Formula, Symmetry, System, Theory, Remark, Result
In2GaAl3N6, "P31m, no. 157", "Ge_Al, sublattice concentration 1/9", PBE+D3(BJ), -, computed widest gap in the density of states around EF 1.184 eV; computed energy gap between occupied and unoccupied states 0.000 eV
A-type scandium oxide, -, "(0001) surface, 16.7 Å thick layer", DFT-PBE, doubtful: it includes the strain energy of another functional's geometry, surface energy γ 0.4 J m-2
Pb3SnTe3S, "P4/mmm, no. 123", -, DFT-PBE, -, volume 33 A^3/atom
Ag2Cd, "P6_3/mmc, no. 194", -, PBE+D4, -, D(E) averaged from about 0.4 eV below to about 0.4 eV above EF 0.329 states/eV per atom
IrNi2Cu, "Pmmm, no. 47", -, DFT-PBE, doubtful, magnetic moment 0.2 μ_B/atom
Zr2CN, "P4/mmm, no. 123", "(110) surface, 9.2 Å thick layer", DFT-r2SCAN, -, N(EF) 0.182 states/eV per atom
CSi4, "C2/m, no. 12", "(110) surface, 7.1 Å thick layer", DFT (LDA), doubtful, D(E) averaged from about 0.2 eV below to about 0.2 eV above EF 0.177 states/eV per atom
nickel monosilicide (NiSi), -, "(001) film, roughly 11 Å in thickness, outermost Ni sites occupied by Co", DFT (LDA), -, D(E) averaged from about 0.2 eV below to about 0.2 eV above EF 0.359 states/eV per atom
beryllium oxide (BeO), "P4_2/mnm, no. 136", "(001) surface, 8.1 Å thick layer", WC, -, ionization potential 6.8 eV
In2Al3As4Sb, "R3m, no. 160", "(11-20) surface, 4.2 Å thick layer", DFT (LDA), -, ionization potential 5.5 eV
ZnCdTe2, "P-4m2, no. 115", -, PBEsol+D3(BJ), -, volume 30 A^3/atom
InGaS2, R3m, "sheet, 1 layer", PBE+D3(BJ), doubtful, ionization potential 6.5 eV
AgAl, "R-3m, no. 166", "(11-20) surface, 5.8 Å thick layer", DFT-PBEsol, -, vacuum work function 4.0 eV
CsKF2, "P4/mmm, no. 123", "Ba_Cs, sublattice concentration 1/8", DFT-PBE, -, substitutional energy -0.1 eV
Sc5InN6, C2/m, -, DFT-PBEsol, -, lattice parameter a 16.48 angstrom; lattice parameter b 3.188 angstrom; cell length c 5.507 angstrom
VO2, -, "(100) film, about 9 Å thick", DFT-PBE, -, lattice parameter a 2.842 angstrom; lattice parameter b 4.584 angstrom; average nearest-neighbor distance 1.843 angstrom; distance between the outermost atomic planes 8.852 angstrom